With DFT (r2SCAN), we obtain for the substitutional Al-P pair (both on Cu sites) in Cu (space group Fm-3m, #225) (periodic simulation cell of 108 sites) an Al–P distance in the lowest-energy configuration found of 4.40 Å. Calculations on gaseous Al(PH3) (name: (phosphine)aluminium) with ωB97X-D3(BJ) yield an Al–P separation of 2.564 Å.